DFT results

| formula | functional | magnitude of the transition state's imaginary frequency [cm-1] | C-H distance in the transition state (breaking bond) [Å] | N-C distance in the transition state (breaking bond) [Å] | N-H distance in the transition state (forming bond) [Å] |
|---|---|---|---|---|---|
| gas-phase reaction GaH2(NiPr2) → GaH2(NHiPr) + propene | PBE0-D3(BJ) | 1273 | 1.662 | 1.555 | 1.171 |